DFT results

RbSrRhF6 in F-43m | WC | average electron effective mass: 1.89 m₀